Formula  Case  Theory  Remark  Enthalpy of reaction at 298 K [eV]
reaction Ni(dmap)2(g) + 2 AlH(CH3)2(g) → Ni(s) + 2 Al(dmap)(CH3)2(g) + H2(g)  dmap: 1-dimethylamino-2-propoxide  ωB97M(2) with measured sublimation enthalpies  the same calculation in ωB97M-V missed its lab check  -4.35
the reaction Rh(C2H4)2(acac)(g) + 43/6 O3(g) → Rh(s) + 7 CO2(g) + 2 CO(g) + 15/2 H2O(g)  acac: acetylacetonate  CCSD(T) with measured sublimation enthalpies  -  -58.08
the reaction MoI4(g) + 2 SiH4(g) → MoSi2(s) + 4 H2(g) + 2 I2(g)  -  ωB97M-V with measured sublimation enthalpies and rev-vdW-DF2's formation energy of the solid  this method missed its lab check  -1.70